{"compound": "anatase-type TiO2 with a clean exposed (101) plane", "system": "ordered monolayer of the phosphonic acid C10H6F17O3P (R-PO(OH)2 → RPO3H* + H*, R = 1H,1H,2H,2H-perfluorodecyl, H* on a surface anion), areal density 2.07 nm⁻², 2-molecule supercell", "method": "optB88-vdW on rev-vdW-DF2 geometries", "remark": "not checked against measurements", "grafting energy per molecule from the vapour onto the ungrafted surface (favourable when negative) [eV]": -3.25}
{"compound": "formation of Ta(NH)Br* and HBr* from Ta(NH)Br2* and H* on the nitrogen-terminated (10-11) facet of ε-TaN", "method": "RPBE//rev-vdW-DF2", "remark": "a much lower path may exist; only an estimate, as no saddle converged", "ΔE‡ from the separately adsorbed reactants [eV]": 3.49}
{"compound": "NTi", "space_group": "Fm-3m, #225", "system": "(100) equi-biaxial tensile straining with free Poisson relaxation perpendicular to the plane", "method": "DFT (PBEsol)", "remark": "not checked against measurements; in r2SCAN an instability sets in before the peak", "ideal biaxial strength (first maximum of the true stress) [GPa]": 41.8, "engineering strain at the ideal biaxial strength [%]": 16}
{"compound": "Ba-doped antipolar orthorhombic Pbca ZrO2 with 3.12% Ba on the cation sites and 1.56% charge-compensating O vacancies on the O sites", "system": "in-plane cell vectors of the polar phase's (111) plane scaled by +1% biaxial strain, own orientation of lowest energy, one special quasi-random Zr31BaO63 cell", "method": "DFT (LDA)", "remark": "not checked against measurements", "energy relative to the polar orthorhombic Pca2_1 film [meV per formula unit]": -6.3}
{"compound": "a-In–Ga–Zn–O with cation ratio In:Ga:Zn = 3:2:1", "system": "O atom (bonded to 2 In and 1 Ga; 3.90 Å from the defect) at interstitial H (charge +1; as a hydroxyl; nearest metals Ga at 2.4 Å, In at 2.6 Å, Zn at 2.6 Å, Ga at 2.8 Å and In at 3.1 Å)", "method": "DFT (r2SCAN)", "remark": "not checked against measurements; a learned potential made the glass; without the cell's charged background, about 0.2 eV higher per unit of positive charge; with the core hole its sign may differ", "initial-state oxygen 1s core-electron binding energy minus its mean value in the film without defects [eV]": 0.30, "ΔE_B(O 1s, initial state) with respect to the same site in the defect-free cell [eV]": 0.11}
{"compound": "Mo in place of one Al atom 5.5 Å below the Al-terminated γ-TiAl(110) surface", "system": "indices of the four-atom cell", "method": "r²SCAN+rVV10 on rescaled rev-vdW-DF2 geometries", "remark": "the same calculation in rev-vdW-DF2 missed its lab check on pure metals; the slab may have a lower magnetic state", "reaction energy ΔE for host + Mo(s) → Mo-substituted host + Al(s) [eV]": 0.86}
{"compound": "layered hexagonal (held flat) AlN with Sc on 37.5% of the cation sites", "system": "stress-free, one quasi-random Al30Sc18N48 cell", "method": "r²SCAN+rVV10", "Al effective coordination number": 4.6, "mean bond length of aluminum atoms [Å]": 1.983, "Sc effective coordination number": 4.8, "mean bond length of scandium atoms [Å]": 2.110, "N effective coordination number": 4.6, "mean bond length of nitrogen atoms [Å]": 2.023}
{"compound": "the gas-phase dissociative electron attachment e⁻ + Hf(CH2tBu)Cl3 → HfCl3 + CH2tBu⁻", "method": "B2GP-PLYP-D3(BJ)//ωB97X-D3(BJ)", "remark": "not checked against measurements", "0 K thermochemical threshold energy [eV]": 3.28}
{"compound": "aqueous Si-N bond scission in Si(NHSiH3)3-NH2 (a cluster representing silicon nitride) by H3PO4 in the presence of H3O⁺", "system": "explicit solvation by 3 extra waters, 1 molar etchant in preassociated form, associative channel", "method": "ωB97M-V/SMD//B3LYP-D4", "remark": "this method missed its lab check", "electronic complexation energy (reactant complex minus separated reactants) [kJ/mol]": -83.4, "electronic energy of TS1 (Si–O bond formation) relative to the isolated reactants [kJ/mol]": -90.1, "electronic energy of the first intermediate (adduct) relative to the separated reactants [kJ/mol]": -101.2, "electronic energy of the second transition state (hydrogen transfer) with respect to the isolated reactants [kJ/mol]": -95.9, "ΔE_elec of INT2 (adduct) vs. separated reactants [kJ/mol]": -138.9, "electronic energy of the third transition state (Si–N bond breaking) with respect to the separated reactants [kJ/mol]": -103.4}
{"compound": "AlRh", "space_group": "Pm-3m, #221", "system": "vacant aluminum site", "method": "RPBE + defect scattering theory", "remark": "not checked against measurements; may not be converged with the cell's size", "dilute-limit defect resistivity per at.% [μΩ cm per at.%]": 4.57}
{"compound": "isolated neutral Si–La atom pair", "system": "lowest-energy state found, with respect to the isolated atoms", "method": "scalar-relativistic CCSD(T)", "remark": "not checked against measurements; less sure, as one determinant describes the pair poorly", "energy relative to the separated atoms at R = 1.5 Å [eV]": 20.55, "energy relative to the separated atoms at R = 1.6 Å [eV]": 12.81, "energy relative to the separated atoms at R = 1.8 Å [eV]": 3.947}
{"compound": "beta-N4Si3", "system": "manganese substituting for silicon, charge -1, spin 2, about Cs symmetry, nucleus: Si with 4 N at 1.70 to 1.74 Å, 2.99 Å from the atom with the most spin", "method": "hybrid DFT (HSE06)", "N↑ − N↓ in the atom's Voronoi cell [electrons]": 0.006, "s-projected spin magnetization within the atom's PAW sphere [electrons]": 0.002, "N_p↑ − N_p↓ in the atom's PAW sphere [electrons]": 0.003, "d-orbital spin population in the atom's PAW sphere [electrons]": 0.001}
{"compound": "gas-phase ion-pair dissociation e⁻ + CHF2CHF2 → CHF2CHF⁺ + F⁻ + e⁻", "system": "parent molecule: 1,1,2,2-tetrafluoroethane", "method": "PBE0-D3(BJ)//ωB97X-D3(BJ)", "remark": "not checked against measurements", "0 K thermochemical threshold energy [eV]": 11.05}
{"compound": "Si-terminated fluorite CoSi2(111) / one sheet of h-BN / Si-terminated fluorite CoSi2(111) junction", "system": "listed from the bottom up, matched at 4:9:4 surface cells, close-packed rows parallel, the two leads twinned, taking the sheet's zigzag rows", "method": "LAK + Landauer transport", "remark": "the same calculation in r2SCAN missed its lab check on sharp joins of pure metals; an idealized interface", "specific resistance (resistance × area) [fΩ m²]": 38.9, "⟨R⟩, average electron reflection probability [%]": 97.0, "area-normalized Landauer conductance [×10¹⁵ S/m²]": 0.02495}
{"compound": "gas-phase dissociative ionization e⁻ + La(SMe)3 → La(SMe)2⁺ + SMe + 2 e⁻", "method": "r²SCAN-D4//ωB97X-D3(BJ)", "remark": "not checked against measurements", "0 K thermochemical threshold energy [eV]": 8.96}
{"compound": "amorphous SiO2 with 4.1 OH per nm²", "system": "reaction O-H* + Mo(NtBu)2(NMe2)2 → O-Mo(NtBu)(NHtBu)(NMe2)2* (Mo(NtBu)2(NMe2)2 = bis(tert-butylimido)bis(dimethylamido)molybdenum), 1.45 nm² cell", "method": "HSE06-D3(BJ)//r²SCAN+rVV10", "remark": "not checked against measurements; one patch of a glass that a learned potential made; the reference surface relaxed to a lower form; the slab has a lower form", "final-state energy with products adsorbed, relative to reactants at infinite separation [eV]": -1.67}
{"compound": "H-terminated Si(110) (one H per top-layer Si atom)", "system": "C atom (in C5H9O2; bonded to 2 C and O) of reacted acetylacetone (enol) (turned into C5H9O2 (with H from the slab, on Si)), surface coverage 0.80 nm⁻²", "method": "r²SCAN ΔSCF on r²SCAN+rVV10 geometries", "remark": "other products may be lower", "C 1s binding energy (referenced to the vacuum level of the adsorbate-free surface, calibrated to one measured line) [eV]": 290.98}
{"compound": "a-In–Ga–Zn–O with cation ratio In:Ga:Zn = 1:1:4", "system": "Zn atom (neighbours O at 2.07, 2.10, 2.13 and 2.27 Å; H at 1.67 Å; nearest metal In at 2.80 Å; 1.67 Å from the defect) at an O vacancy holding one H (charge -1; as H on metal; the missing O was bonded to 1 In and 3 Zn; nearest metals Ga at 1.5 Å, In at 1.8 Å, Zn at 2.5 Å, Zn at 2.6 Å and Zn at 3.3 Å)", "method": "LAK ΔSCF on r²SCAN geometries", "remark": "not checked against measurements; a learned potential made the glass; metals trap two of the electrons, and in HSE06 such forms are almost never as stable as charge +1; without the cell's charged background, about 0.2 eV higher per unit of positive charge", "Zn 2p binding energy relative to the average for zinc in the defect-free film [eV]": 0.38}
{"compound": "bare C54-TiSi2(001)", "system": "surface Ti atom (bonded to 8 Si, and to Cl of the adsorbate; level with the adsorbate-free surface's top heavy atom; one of 2 alike) beside reacted TaCl5 (split into Cl4Ta (on Si and Ti) and Cl (on Ti)), coverage 0.64 per nm²", "method": "r²SCAN on r²SCAN+rVV10 geometries", "remark": "the thin slab distorts; the surface is metastable, as it has a lower form; other products may be lower", "ground-state QTAIM charge of Ti [e]": 1.28, "final-state Bader charge of Ti, including the core-hole charge [e]": 0.89, "initial-state Ti 2p3/2 CLS range over like atoms (max − min) [eV]": 0.29}
{"compound": "AgGeLi2", "space_group": "R-3m, #166", "system": "r2SCAN lattice parameters and atomic positions", "method": "HSE06 + Boltzmann transport with a constant relaxation time", "remark": "the same calculation in r2SCAN missed its lab check on Hall coefficients for a constant mean free path; so anisotropic that a polycrystal's value can lie far from the mean", "ordinary R_H at 295 K (H ∥ a, low-field limit, negative if electron-like) [×10⁻¹⁰ m³/C]": 0.823, "low-field ordinary Hall coefficient R_H at 295 K for B ∥ c [×10⁻¹⁰ m³/C]": 4.30, "ordinary ⟨R_H⟩ (295 K, B → 0, orientation average) [×10⁻¹⁰ m³/C]": 1.98}
{"compound": "reaction InOF(g) + e⁻ → InF⁻(g) + O(g)", "method": "PBE0-D3(BJ)//ωB97X-D3(BJ)", "remark": "not checked against measurements", "0 K thermochemical threshold energy [eV]": 1.60}
{"compound": "amorphous Al2O3 with 7.2 OH per nm²", "system": "MoCl5 adsorbed on a full inhibitor layer of CF3COOH (bound by CF3COOH + OH* → C2O2F3* + H2O; 3.6 per nm²), 1.11 nm² cell, gas at 10 Pa", "method": "transition-state theory on r²SCAN+rVV10", "remark": "not checked against measurements; one patch of a glass that a learned potential made; the slab has a lower form; with estimated vibrations", "log10 of the equilibrium fractional coverage by the intact molecule at 400 °C, ignoring reactions": -9.6}
{"compound": "low-density a-InGaZnO4 (ρ = 5.24 g/cm³)", "system": "O atom (bonded to 2 Ga and 1 Zn; 3.79 Å from the defect) at an O vacancy holding two H (charge +2; as one H on metal and a hydroxyl; the missing O was bonded to 2 In and 2 Zn; nearest metals In at 2.0 Å, In at 2.2 Å, Zn at 2.2 Å, Zn at 2.3 Å and Ga at 3.4 Å)", "method": "DFT (r2SCAN)", "remark": "such values missed their lab check; a learned potential made the glass", "¹⁷O C_Q [MHz]": 4.73, "electric-field-gradient (EFG) asymmetry η": 0.58}
{"compound": "dissociative electron attachment to gas-phase MoF(NH2) producing MoF⁻ and NH2", "method": "PBE0-D3(BJ)//ωB97X-D3(BJ)", "remark": "not checked against measurements; a ground state's spin is unsure", "0 K thermochemical threshold energy [eV]": 2.78}